{"compound": "cuprite copper(I) oxide", "system": "Cl_O defect", "method": "DFT-HSE06", "remark": "the host may rearrange around Cl_O(-1)", "transition level ε(+/−) measured from the VBM [eV]": 1.27, "transition level ε(+/−) measured down from the CBM [eV]": 0.76}
{"compound": "Al5As3S3", "space_group": "Pmm2", "system": "S on As's site, site 1c at 0.5 0 0.26", "method": "r2SCAN with HSE06 band edges", "transition level ε(+/0) measured from the VBM [eV]": 2.24, "transition level ε(+/0) measured down from the CBM [eV]": 0.07, "transition level ε(0/−) measured from the VBM [eV]": 2.26, "transition level ε(0/−) measured down from the CBM [eV]": 0.05}